SCAN gives In2O3 [Pbcn] (+1.5% biaxial strain in the (001) plane) (remark: doubtful) a hole mass (harmonic mean over directions) of 2.797 m_e.